NH₂ on the clean TiO₂-terminated tetragonal SrTiO₃(001) surface, non-dissociative adsorption, θ = 0.83 nm⁻²; rev-vdW-DF2//r2SCAN+rVV10 (remark: not checked against measurements; the real surface's reconstruction is left out); adsorption energy (negative if bound): -1.23 eV
the fifth transition state in the aqueous cleavage of the Si-O bond of Si(NH2)2(OH)-OSiH3 (a cluster model of silicon oxynitride) by two HF, 3 further explicit waters, etchant at 1 mol/L, its parts already together, associative path; at this point: Si-O breaks; B3LYP-D4/C-PCM; Si-O distance (bond to the leaving group): 2.880 Å; magnitude of the imaginary frequency: 31 cm-1
zinc-blende SiGe in F4̄3m, cubic, Co on the Si site, an ordered alloy, charge 0, spin 1/2, about C3v symmetry, nucleus: Si with 4 Ge at 2.39 to 2.40 Å, 3.92 Å from the atom with the most spin, mean of 3 alike; DD-PBE0 on HSE06 geometries (remark: may be spin-contaminated); net spin on the atom (in its Voronoi cell): 0.008 electrons
grain-boundary diffusion of O along the (112̄4)[11̄00] symmetric tilt boundary of hcp Ru; r²SCAN (remark: this method missed its lab check); activation energy including any defect formation (along [1-100]): 1.33 eV; activation energy including any defect formation (along [22-4-3]): 1.30 eV; activation energy in the easiest direction minus the bulk's: 0.17 eV; activation energy in the easiest direction minus the bulk's, plus the segregation energy: -1.79 eV